Computed values

formula; system; functional; remark; result
4H-SiC; point defect Os_{Si}, 4H polytype, charge +1, spin 1/2, on the quasi-cubic site of Si, about Cs symmetry, nucleus: Si with 4 C at 1.88 to 1.90 Å, 3.15 Å from the atom with the most spin; DD-PBE0 on HSE06 geometries; -; local spin population from Voronoi analysis 0.000 electrons
amorphous Ga-Zn oxide (Ga:Zn = 5:1); "Ga atom (bonded to 4 O; 3.82 Å from the defect) at an O vacancy holding two H (charge 0; as two H on metals; the missing O was bonded to 3 Ga; nearest metals Ga at 1.7 Å, Ga at 1.9 Å, Ga at 2.3 Å, Ga at 3.3 Å and Ga at 3.4 Å)"; LAK on r²SCAN geometries; "such values missed their lab check; a learned potential made the glass"; ⁷¹Ga quadrupole coupling constant (C_Q) 14.6 MHz